First-principles data

Crystal & Symmetry & System & Functional & Remark & Result & observed \\
\hline
rhombohedral gallium(III) phosphide & R$\bar{3}$m & neutral P-site vacancy, under +0.75% of biaxial strain in the (0001) plane, 28-atom cell & PW91 & - & calculated largest energy gap near the Fermi level 0.579 eV; calculated HOMO-LUMO energy gap ΔE$_{HL}$ 0.000 eV & undoped GaP (phase not stated): band gap 2.24 eV (indirect, fundamental absorption edge) \\
rhombohedral ordered Sc$_{0.125}$Ga$_{0.375}$Al$_{0.5}$N & R$\bar{3}$m & - & DFT (PBE) & - & orientationally averaged effective hole mass (harmonic average) 0.672 mₑ; energy of mixing ΔE$_{mix}$ (reference states: ScAlN$_2$ and GaAlN$_2$, both in space group R$\bar{3}$m) 9.992 meV per atom & - \\
monoclinic MgSc$_2$GeO$_6$ & P2$_1$/c & P-on-O substitution (site 1 of 3), 1 in 24 & DFT-LDA & - & M$_{tot}$ per cell 1 μ_B; maximum atom-resolved spin moment 0.314 μ_B & - \\
hexagonal trisodium arsenide & P6$_3$/mmc & neutral Na antisite on the As site, 24-atom cell, Na-rich & DFT (PBE) & doubtful: it includes the strain energy of another functional's geometry & defect formation energy 1.95 eV & - \\
bronze-phase titania & - & (100) surface, 11.7 Å film & HSE03 & - & IP 8.39 eV & TiO2 (phase not stated): ionisation energy 7.3 eV \\
orthorhombic LaVN$_2$F$_2$ & Imma & (110) surface, 10.7 Å film & PET-MAD-S 1.6 (machine-learned potential) & - & surface energy per unit area 0.69 J/m² & - \\
trigonal TiMoN$_2$ & P$\bar{3}$m1 & (10$\bar{1}$0) surface, 7.4 Å film & DFT (PBE) & - & density of states N(E) averaged over approximately E$_F$ ± 0.2 eV 0.576 states/eV per atom & - \\
scheelite-type hafnium orthosilicate & I4$_1$/a & (001) surface, 10.5 Å film & DFT (PBEsol) & doubtful: it includes the strain energy of another functional's geometry & surface energy per unit area 1.18 J/m² & - \\